First-principles data

Q: What does rev-vdW-DF2 give for the reaction Zr(CH3CH(CH2)CH3)CpCl2* → ZrCpCl2* + CH3CH(CH2)CH3* on Al-terminated D023-ZrAl3(110) (remark: the barrier may be too low, as DFT didn't follow the whole path)?
A: The dTS(Zr-C), breaking bond is 3.13 Å, the TS imaginary mode frequency with a frozen slab (absolute value) is 27 cm^-1, the net atomic Bader charges summed over the adsorbate in the transition state is -1.20 e and the ZPE difference between transition state and initial state is -0.01 eV.